Simulation summary

- polar orthorhombic (Pca21) HfO2 with Sc on 6.25% of the cation sites and compensating vacancies on 1.56% of the O sites, (001) film at 0% biaxial strain, one quasi-random Hf30Sc2O63 cell, lowest unconstrained path found for polarization reversal in 32 formula units: LDA (remark: not checked against measurements; the path passes a structure below both polar states) polarization reversal barrier 32.7 meV per formula unit
- polar orthorhombic (Pca21) HfO2 with Y on 6.25% of the cation sites and compensating vacancies on 1.56% of the O sites, (001) film at -1% biaxial strain, one quasi-random Hf30Y2O63 cell, uniform polarization reversal with oxygen crossing the cation planes, through Pbcm: GGA-PBEsol (remark: not checked against measurements) polarization reversal barrier 162.5 meV per formula unit, E_reversed − E_initial (dopants fixed in place) 2.7 meV per formula unit, ½ΔP on switching, c-axis component 66.9 μC/cm2
- Hf0.5Zr0.5O2 (Pca2₁) doped with Ce at 12.5% of the cation sublattice, (001) film at 0% biaxial strain, one quasi-random Hf14Zr14Ce4O64 cell, uniform polarization reversal with the polar and spacer layers swapping roles: r²SCAN (remark: not checked against measurements) polarization reversal barrier 42.0 meV per formula unit, E_reversed − E_initial (dopants fixed in place) 5.1 meV per formula unit, ½ΔP on switching, c-axis component 46.0 μC/cm2
- ZrO2 in the polar orthorhombic Pca2_1 phase, (011) film at -2% biaxial strain, lowest unconstrained path found for polarization reversal in 32 formula units: LDA (remark: not checked against measurements; the path passes a structure below both polar states) polarization reversal barrier 20.7 meV per formula unit
- polar orthorhombic (Pca21) Hf0.5Zr0.5O2 with S on 6.25% of the anion sites, stress-free, one quasi-random Hf16Zr16O60S4 cell, uniform polarization reversal with oxygen crossing the cation planes, through Pbcm: LDA (remark: not checked against measurements) polarization reversal barrier 69.8 meV per formula unit, E_reversed − E_initial (dopants fixed in place) 2.0 meV per formula unit, ½ΔP on switching, c-axis component 53.4 μC/cm2
- polar orthorhombic (Pca21) HfO2 with Sr on 3.12% of the cation sites and Ta on 6.25% of the cation sites, stress-free, one quasi-random Hf29Ta2SrO64 cell, uniform polarization reversal with oxygen crossing the cation planes, through Pbcm: GGA-PBEsol (remark: not checked against measurements) polarization reversal barrier 157.6 meV per formula unit, E_reversed − E_initial (dopants fixed in place) -0.2 meV per formula unit, ½ΔP on switching, c-axis component 67.6 μC/cm2
- Y,Gd-codoped polar orthorhombic (Pca2_1) HfO2 with Y on 6.25% and Gd on 6.25% of the cation sites and compensating vacancies on 3.12% of the O sites, stress-free, one quasi-random Hf28Y2Gd2O62 cell, uniform polarization reversal through the tetragonal structure: r²SCAN+rVV10 (remark: not checked against measurements) polarization reversal barrier 42.3 meV per formula unit, E_reversed − E_initial (dopants fixed in place) 37.1 meV per formula unit, ½ΔP on switching, c-axis component 37.8 μC/cm2
- w-ZnO:Cd with Cd at 8.33% of cation sites, (0001) film at -1% biaxial strain, one quasi-random Zn44Cd4O48 cell, lowest unconstrained path found for polarization reversal in 48 formula units: LDA (remark: not checked against measurements) polarization reversal barrier 67.4 meV per formula unit
- polar orthorhombic (Pca21) ZrO2 with La on 9.38% of the cation sites and V on 9.38% of the cation sites, stress-free, one quasi-random Zr26La3V3O64 cell, lowest unconstrained path found for polarization reversal in 32 formula units: r²SCAN+rVV10 (remark: not checked against measurements; the polar phase is strongly distorted) polarization reversal barrier 19.3 meV per formula unit
- Hf0.5Zr0.5O2 in the polar orthorhombic Pca2_1 phase, (011) film at -2% biaxial strain, one quasi-random Hf16Zr16O64 cell, uniform polarization reversal with the polar and spacer layers swapping roles: r²SCAN+rVV10 (remark: not checked against measurements) polarization reversal barrier 52.8 meV per formula unit, ½ΔP on switching, c-axis component 57.5 μC/cm2, out-of-plane component of the spontaneous polarization (P_s) 41.4 μC/cm2
- Pca2₁ Hf0.5Zr0.5O2:N (3.12% anion-site substitution, 1.56% of O sites vacant for charge compensation), (111) film at +2% biaxial strain, one quasi-random Hf16Zr16O61N2 cell, uniform polarization reversal with the polar and spacer layers swapping roles: r²SCAN+rVV10 (remark: not checked against measurements) polarization reversal barrier 43.6 meV per formula unit, E_reversed − E_initial (dopants fixed in place) 26.7 meV per formula unit, ½ΔP on switching, c-axis component 45.0 μC/cm2, out-of-plane component of the spontaneous polarization (P_s) 25.6 μC/cm2
- ferroelectric orthorhombic (Pca2_1) Hf0.75Zr0.25O2 with 6.25% uncompensated oxygen vacancies (per O site), stress-free, one quasi-random Hf24Zr8O60 cell, uniform polarization reversal with oxygen crossing the cation planes, through Pbcm: LDA (remark: not checked against measurements) polarization reversal barrier 107.2 meV per formula unit, E_reversed − E_initial (dopants fixed in place) 6.9 meV per formula unit, ½ΔP on switching, c-axis component 63.6 μC/cm2
- polar orthorhombic (Pca21) Hf0.5Zr0.5O2 with Sr on 6.25% of the cation sites and compensating vacancies on 3.12% of the O sites, (111) film at +2% biaxial strain, one quasi-random Hf15Zr15Sr2O62 cell, lowest unconstrained path found for polarization reversal in 32 formula units: r²SCAN (remark: not checked against measurements) polarization reversal barrier 32.9 meV per formula unit
- polar orthorhombic (Pca21) ZrO2 with La on 6.25% of the cation sites and compensating vacancies on 1.56% of the O sites, (111) film at -1% biaxial strain, one quasi-random Zr30La2O63 cell, uniform polarization reversal with the polar and spacer layers swapping roles: LDA (remark: not checked against measurements) polarization reversal barrier 30.5 meV per formula unit, E_reversed − E_initial (dopants fixed in place) 28.2 meV per formula unit, ½ΔP on switching, c-axis component 47.1 μC/cm2
- wurtzite AlN with Zn on 16.7% of the cation sites and Hf on 16.7% of the cation sites, (0001) film at +3% biaxial strain, one quasi-random Al32Zn8Hf8N48 cell, uniform polarization reversal through the layered hexagonal structure: r²SCAN+rVV10 (remark: not checked against measurements) polarization reversal barrier 147.6 meV per formula unit, E_reversed − E_initial (dopants fixed in place) -6.9 meV per formula unit, ½ΔP on switching, c-axis component 102.6 μC/cm2
- ZrO2 (Pca2₁) doped with Sn at 6.25% of the cation sublattice, (001) film at 0% biaxial strain, one quasi-random Zr30Sn2O64 cell, lowest unconstrained path found for polarization reversal in 32 formula units: GGA-PBEsol (remark: not checked against measurements) polarization reversal barrier 35.0 meV per formula unit
- Li-Sc co-doped wurtzite ZnO with 4.17% Li and 4.17% Sc on the cation sites, stress-free, one quasi-random Zn44Li2Sc2O48 cell, lowest unconstrained path found for polarization reversal in 48 formula units: GGA-PBEsol (remark: not checked against measurements) polarization reversal barrier 54.7 meV per formula unit
- Sr-Sn co-doped wurtzite AlN with 25% Sr and 25% Sn on the cation sites, stress-free, one quasi-random Al24Sr12Sn12N48 cell, lowest unconstrained path found for polarization reversal in 48 formula units: HSE06 on r²SCAN+rVV10 geometries (remark: not checked against measurements) polarization reversal barrier 38.7 meV per formula unit
- wurtzite Al0.67Sc0.33N co-doped with Hf on 4.17% of cation sites and C on 4.17% of anion sites, stress-free, one quasi-random Al30Sc16Hf2C2N46 cell, uniform polarization reversal through the layered hexagonal structure: LDA (remark: not checked against measurements) polarization reversal barrier 39.5 meV per formula unit, E_reversed − E_initial (dopants fixed in place) 7.7 meV per formula unit, ½ΔP on switching, c-axis component 97.5 μC/cm2
- w-Al0.67Sc0.33N:Y with Y at 16.7% of cation sites, (0001) film at +1% biaxial strain, one quasi-random Al24Sc16Y8N48 cell, uniform polarization reversal through the layered hexagonal structure: GGA-PBEsol (remark: not checked against measurements) polarization reversal barrier 93.0 meV per formula unit, E_reversed − E_initial (dopants fixed in place) 0.4 meV per formula unit
- Ga-Y co-doped wurtzite AlN with 16.7% Ga and 16.7% Y on the cation sites, stress-free, one quasi-random Al32Ga8Y8N48 cell, uniform polarization reversal through the layered hexagonal structure: r²SCAN+rVV10 (remark: not checked against measurements) polarization reversal barrier 261.8 meV per formula unit, E_reversed − E_initial (dopants fixed in place) 1.7 meV per formula unit
- polar orthorhombic (Pca21) HfO2 with Y on 6.25% of the cation sites and W on 3.12% of the cation sites, stress-free, one quasi-random Hf29Y2WO64 cell, uniform polarization reversal with oxygen crossing the cation planes, through Pbcm: HSE06 on r²SCAN+rVV10 geometries (remark: not checked against measurements) polarization reversal barrier 193.2 meV per formula unit
- polar orthorhombic (Pca21) HfO2 with Sr on 3.12% of the cation sites and Mo on 3.12% of the cation sites, stress-free, one quasi-random Hf30SrMoO64 cell, uniform polarization reversal with oxygen crossing the cation planes, through Pbcm: HSE06 on r²SCAN+rVV10 geometries (remark: not checked against measurements) polarization reversal barrier 183.1 meV per formula unit
- polar orthorhombic (Pca21) HfO2 with Sc on 12.5% of the cation sites and compensating vacancies on 3.12% of the O sites, (111) film at 0% biaxial strain, one quasi-random Hf28Sc4O62 cell, uniform polarization reversal with oxygen crossing the cation planes, through Pbcm: r²SCAN+rVV10 (remark: not checked against measurements) polarization reversal barrier 159.7 meV per formula unit, E_reversed − E_initial (dopants fixed in place) 7.0 meV per formula unit, ½ΔP on switching, c-axis component 70.3 μC/cm2, out-of-plane component of the spontaneous polarization (P_s) 40.9 μC/cm2